Within r²SCAN, Hf3Pd12Au (space group P4/mmm) is found to have an interband contribution to ε_2 at 0.5 eV of 27, an interband contribution to ε_2 at 0.75 eV of 22, an interband contribution to ε_2 at 1 eV of 21, an interband contribution to ε_2 at 1.25 eV of 15, an interband contribution to ε_2 at 1.5 eV of 16 and an interband contribution to ε_2 at 2 eV of 30.

Within r²SCAN, K6Na14ZnTl18 (space group Pm-3) is found to have a per-atom electron population of the occupied K(3p) states of 6.0, a normalized first moment of the occupied K 3p projected density of states about the VBM of -15.60 eV, a per-atom electron population of the occupied Zn(3d) states of 10, a normalized first moment of the occupied Zn 3d projected density of states about the VBM of -7.38 eV, a per-atom electron population of the occupied Tl(6s) states of 1.5 and a normalized first moment of the occupied Tl 6s projected density of states about the VBM of -5.96 eV.

Bi3AsSe3 (space group P21/m) was studied in r2SCAN+rVV10, where its normalized first moment of the occupied As 4p projected density of states about the VBM equals -2.41 eV, its per-atom electron population of the occupied Se(4p) states equals 4.5 and its normalized first moment of the occupied Se 4p projected density of states about the VBM equals -2.31 eV.

RbMnRuCl6 (space group P312) was studied in HSE, where its calculated minimum direct band gap equals 1.97 eV.